At the HSEsol level, trigonal CaCu2TeBr2 (P-3m1) shows a formation energy of -1.20 eV per atom.
At the DFT-PBE level, monoclinic KCr5S8 (C2/m) shows a calculated minimum direct band gap of 0.69 eV.
According to r2SCAN+U, trigonal K2Sr2Co2O7 (P-31m) has a maximum on-site magnetic moment of 2.96 Bohr magnetons, a magnetic polarization J of 0.00 T and a ferromagnetic stabilization energy relative to the lowest competing magnetic order of -210.6 meV per magnetic atom.
According to DFT-r2SCAN, rhombohedral Eu2CoH6Cl (R-3m) has a density of 5.22 g/cc and an atomisation energy per atom of 3.27 eV per atom.
At the r2SCAN+D4 level, triclinic C5H10PN (P1) shows a formation energy of -0.07 eV per atom.
According to r2SCAN+rVV10, KBe2F5 (P31m) has a bulk modulus B_0 of 29 GPa.
According to r2SCAN+rVV10, RaZrSe3 (Pm-3m) has an average volume per atom of 29.1 Å^3/atom.
At the DFT-r2SCAN level, hexagonal Fe3Sc2Ga3S12 (P6_3) (remark: the magnetic order is undecided) shows a maximum on-site magnetic moment of 3.48 Bohr magnetons, a magnetic polarization J of 0.13 T and a ferromagnetic stabilization energy relative to the lowest competing magnetic order of -326.9 meV per magnetic atom.